DFT results

compound & space group & system & theory & remark & E$_{surf}$ [J/m2] \\
\hline
Hg2ZnTe3 & Imm2 & (100) surface, 9.1 Å film & TPSS & doubtful: it includes the strain energy of another functional's geometry & 0.11 \\
tetragonal dilithium cyanamide (Li$_2$CN$_2$) & I4/mmm & (100) facet, 3.7-Å-thick slab & GGA-PBE & - & 0.34 \\
monoclinic Pd$_2$PtCo$_3$O$_6$(100) surface & C2/m & 19.0-Å-thick slab & DFT-LDA & - & 2.47 \\
half-Heusler CePdBi(110) surface & - & 4.9-Å-thick slab & GGA-PBE & - & 0.82 \\